Crystal, Symmetry, Case, Functional, Mean density of states in a window of roughly ±0.4 eV centred on EF [states/eV per atom]
ordered Ge0.5Si2Sn0.5C2, Cm, "Al-on-Ge substitution, 1 in 5", hybrid DFT (HSE06), 0.074